Simulation summary

Sc3Co6Cd2In (space group C2/m) | PBEsol+SOC | total magnetic moment per atom 0.1 μB/atom
BiCoK₃MgO₆ (space group C2) | LDA | total magnetic moment per atom 0.3 μB/atom
LaMnSi (space group P4/nmm) | r2SCAN+D3(BJ)+SOC | total magnetic moment per atom 0.7 μB/atom; vs experiment: saturation moment per atom = 0.08 μB (PbFCl type)
Mn₂O₆SbSc (space group R3) | HSE (remark: not the ground state) | total magnetic moment per atom 1.0 μB/atom
BCo₂Ga₂La (space group P4/mmm) | AM05 | total magnetic moment per atom 0.2 μB/atom
NiPt₂Ti (space group P4/mmm), same cell size and shape as ZrPt₂Ni | optPBE-vdW | total magnetic moment per atom 0.0 μB/atom
FeNiP (space group P6̄2m), shear strain of +5.4% between the [112̄0] and [0001] directions | vdW-DF-C09 | total magnetic moment per atom 0.4 μB/atom
Bi₂LiO₆Ru (space group R3) | rVV10 (remark: not the ground state) | total magnetic moment per atom 0.3 μB/atom
Al₂CoCu (space group Fm3̄m), same cell size and shape as IrCuAl₂ | GGA-PBEsol (remark: doubtful) | total magnetic moment per atom 0.0 μB/atom
F₆InNi (space group R3̄) | r2SCAN+rVV10 | total magnetic moment per atom 0.4 μB/atom
B₂CoMn₂ (space group Cmmm) | GGA-PBEsol | total magnetic moment per atom 1.0 μB/atom
MnNi₂ (space group C2/m) | BLYP (remark: not the ground state) | total magnetic moment per atom 1.5 μB/atom
HfS₃SeV (space group P3m1) | vdW-DF-cx | total magnetic moment per atom 0.2 μB/atom
Ca₂LaO₆Ru (space group P1̄), same cell size and shape as Ba₂LaRuO₆ | mBJ | total magnetic moment per atom 0.3 μB/atom
BaIrO₆Pd (space group P312), under biaxial strain of -0.8% in the (0001) plane | HSE | total magnetic moment per atom 0.3 μB/atom
GeMn₂SnSr₂ (space group Imma) | TASK (remark: not the ground state) | total magnetic moment per atom 1.6 μB/atom
NiCd3O4 (space group Pmmm) | AM05 | total magnetic moment per atom 0.0 μB/atom
B₂CoLa₂NiRh₄ (space group I4/mmm) | rev-vdW-DF2 | total magnetic moment per atom 0.0 μB/atom
CuMnPt₈ (space group P4/m) | HSE (remark: not the ground state) | total magnetic moment per atom 0.8 μB/atom
Ag₃Ti (space group P6₃/mmc), +2% (0001) biaxial strain, out-of-plane dimension fixed | GGA-PBEsol | total magnetic moment per atom 0.3 μB/atom
FeRh2In (space group Fm-3m) | MS-PBEl | total magnetic moment per atom 1.1 μB/atom
CdCrF₆In (space group P312) | r²SCAN | total magnetic moment per atom 0.3 μB/atom
Cu₃Rh₂ (space group I4/mmm) | optB88-vdW (remark: doubtful) | total magnetic moment per atom 0.1 μB/atom
TiAu2Zn (space group P4/mmm), on the lattice of ScAu2Zn | OFR2 | total magnetic moment per atom 0.3 μB/atom
Ni3Cu (space group R-3m) | HSE | total magnetic moment per atom 0.7 μB/atom
CrAu5 (space group Cmmm), -1.5% biaxial strain in the (001) plane | r²SCAN | total magnetic moment per atom 0.0 μB/atom
GaGe₄Mn₄Zn₃ (space group Amm2) | HSE | total magnetic moment per atom 1.3 μB/atom
F₆NO₂Pd (space group Cmmm), at 1.5 GPa | optB86b-vdW | total magnetic moment per atom 0.1 μB/atom
F₃InV (space group Pm3̄m), under biaxial strain of -3% in the (111) plane | HSE | total magnetic moment per atom 0.0 μB/atom
FeMn₂Si (space group P4/mmm) | vdW-DF-cx | total magnetic moment per atom 0.8 μB/atom
L12 CrPt₃ (space group Pm3̄m) | HSEsol | total magnetic moment per atom 0.8 μB/atom; vs experiment: saturation moment per atom = 0.545 μB (Cu3Au type, 0 K, ordered state)
YMn2Ga2C (space group P4/mmm), -3% uniaxial strain along [100], other dimensions held | OFR2 | total magnetic moment per atom 0.4 μB/atom